DFT results

hybrid DFT (HSE06) run on m-ZrO2, Sr_Zr-Sr_Zr complex (remark: the host may rearrange around Sr_Zr–Sr_Zr(-2)) finished: metastable (-/2-) charge transition level above the VBM = 1.13 eV, metastable (-/2-) charge transition level below the CBM = 4.08 eV, metastable (2-/3-) charge transition level above the VBM = 2.58 eV, metastable (2-/3-) charge transition level below the CBM = 2.63 eV
DFT (r2SCAN) run on HfO2 in Pca21, Y on Hf's site next to interstitial H finished: metastable (0/-) charge transition level above the VBM = 4.72 eV, metastable (-/2-) charge transition level above the VBM = 1.76 eV
hybrid DFT (HSE06) run on β-Si3N4 in P63/m, C on Si's site next to O on N's site finished: metastable (4-/5-) charge transition level above the VBM = 5.14 eV, metastable (4-/5-) charge transition level below the CBM = 0.64 eV, metastable (5-/6-) charge transition level above the VBM = 5.66 eV, metastable (5-/6-) charge transition level below the CBM = 0.12 eV
DFT (r2SCAN) run on ordered Hf0.5Zr0.5O2 in Pc, Ga_Hf-Ga_Hf complex, modeled as an ordered alloy (remark: some electrons of Ga_Hf–Ga_Hf(-4) may be the host's own) finished: metastable (3-/4-) charge transition level above the VBM = 4.23 eV
hybrid DFT (HSE06) run on beta-Ga2O3 in C2/m, In on Ga's site next to interstitial O finished: metastable (0/-) charge transition level above the VBM = 3.18 eV, metastable (0/-) charge transition level below the CBM = 1.01 eV, metastable (-/2-) charge transition level above the VBM = 2.97 eV, metastable (-/2-) charge transition level below the CBM = 1.22 eV